Simulation summary

According to HSE, PbSi2Ge2 (Cm, monoclinic) (at the lattice parameters of SnSi2Ge2) has a calculated smallest direct gap of 0.469 eV.

According to TM, Ti2AgPdGa2 (P-6m2, hexagonal) has an E_form of -0.4 eV/atom.

According to r²SCAN, TiGeO4 (I-4m2, tetragonal) (-2.4% (001) biaxial strain) has a calculated band gap of 3.1 eV.

At the r²SCAN level, TiCo2Ga (I4/mmm) shows a density of states within about 0.4 eV of the Fermi energy of 0.404 states/eV per atom, a spin polarisation of the electronic states near the Fermi level of 61.86 % and a maximum site-projected spin moment of 0.808 Bohr magnetons.

At the GGA-PBEsol level, YTaN2 (P63/mmc, hexagonal) (remark: without LO-TO splitting) shows a maximum zone-center phonon frequency (no LO-TO splitting) of 659 cm^-1.

At the GGA-PBEsol level, GaAl2Sb3 (P3m1, trigonal) shows a lowest optical phonon frequency at Γ (imaginary shown as negative) of 42.20 cm^-1, an average lattice thermal conductivity at 300 K of 31.61 W/m-K, a lattice thermal conductivity perpendicular to the c axis at 300 K of 33.10 W/m-K, a κph ∥ c at 300 K of 28.62 W/m-K and a direction-averaged lattice contribution to the thermal conductivity at 300 K with every element isotopically pure of 32.17 W/m-K.

At the PET-OMat-S (machine-learned potential) level, Rh7Ga (Fm-3m) (on the lattice of Co7Ga) (remark: without LO-TO splitting) shows a maximum zone-center phonon frequency (no LO-TO splitting) of 425 cm^-1.

At the r²SCAN level, ZrTi2O6 (Cm, monoclinic) shows a static dielectric constant ε0 of 34.

At the r2SCAN+D3(BJ) level, PoTeCl2 (C2/m) shows an E_form of -0.5 eV/atom.

At the r²SCAN level, Mg2CuAgSb2 (P-4m2, tetragonal) shows a ρ of 6.014 g/cm³, a mean nearest-neighbour distance of 2.715 Å, an average distance d_avg from Ag to the 8 nearest atoms of 2.798 Å and an average distance d_avg from Cu to the 8 nearest atoms of 2.703 Å.

According to LC-ωPBE, SrAl2Se4 (P4/nbm, tetragonal) has a calculated band gap of 8.5 eV.

According to GGA-PBEsol, CdLa3O (Pm-3m, cubic) (-1% uniaxial deformation along [110]) has a total energy per atom referenced to zero strain of 0.656 meV atom⁻¹ and a uniaxial stress (tension positive) of -0.857 GPa.

According to r2SCAN+rVV10, TlNbOBr4 (C2, monoclinic) has a lowest optical phonon frequency at Γ (imaginary shown as negative) of 30.13 cm^-1.

According to r2SCAN+D3(BJ), AgCu2AsTe4 (I-42m) (+1.6% biaxial strain in the (001) plane) has a density of states within about 0.2 eV of the Fermi energy of 0.179 states/eV per atom, a total energy per atom referenced to zero strain of 2.276 meV atom⁻¹ and a mean in-plane normal stress in the tension-positive convention of 0.845 GPa.

At the r2SCANh level, In3Al2P3As2 (Imm2, orthorhombic) (+2% biaxial strain in (001), no Poisson relaxation) shows a calculated smallest direct gap of 1.567 eV.

At the PET-MAD-S 1.6 (machine-learned potential) level, NaKInGaF6 (F-43m) (remark: doubtful: the cell and its end members may not have kept one structure) shows an energy of mixing ΔE_mix (reference states: NaIn2GaF6 and NaK2GaF6, both in space group Fm-3m) of 1.632 meV atom⁻¹.